First-principles data

## am-InGaZnO<sub>4</sub>, O atom (bonded to 1 In, 1 Ga and 1 Zn; 3.54 Å from the defect) at an O vacancy (charge 0; the missing O was bonded to 2 In and 1 Ga; nearest metals In at 1.9 Å, In at 1.9 Å, Ga at 3.0 Å, In at 3.1 Å and Ga at 3.5 Å)
r²SCAN results
remark: not checked against measurements; a learned potential made the glass; with the core hole its sign may differ
initial-state O 1s core-level shift (CLS) from the mean O binding energy in the defect-free film: -0.10 eV
initial-state O 1s core-level binding energy shift relative to the same atom in the defect-free structure: 0.14 eV